| Compound | Case | Method | Result |
|---|---|---|---|
| [Hf(C₂O₄)(H₂O)₆]2+ in water | square antiprismatic, singlet, ligand bound by 2 carboxyl O; ligand, in any protonation state: oxalate | B3LYP-D4/C-PCM with no outer waters | minimum Hf–O_carboxyl bond distance 2.118 Å; longest Hf–O(carboxyl) bond length 2.138 Å; min. Hf–water bond length 2.223 Å; d_max(Hf–OH2) 2.282 Å |
| [Hf(C₆H₅O₇)(OH)₃]²⁻ in aqueous solution | distorted octahedral, singlet, ligand bound by 1 alcohol OH and 2 carboxyl O, protonated at coordinated alcohol O; ligand, in any protonation state: citrate | B3LYP-D4/C-PCM with no outer waters | minimum Hf–O_carboxyl bond distance 2.171 Å; longest Hf–O(carboxyl) bond length 2.222 Å; bond length from Hf to the ligand's alcohol OH 2.272 Å; minimum hafnium–oxygen bond length to an OH ligand 2.016 Å; longest Hf–O(hydroxo) distance 2.028 Å |